Simulation summary

| crystal | symmetry | functional | result | expt. |
|---|---|---|---|---|
| V2WO6 | Pbcn | r2SCAN+U | theoretical density 6.66 g/cm3; decomposition energy (negative if stable) 20 meV atom⁻¹ | V2WO6 (trirutile, P42/mnm): density 6.64 g/cm³ (powder, X-ray density) |
| Zr4N3 | P63/mmc | PBEsol | B_0 203 GPa | - |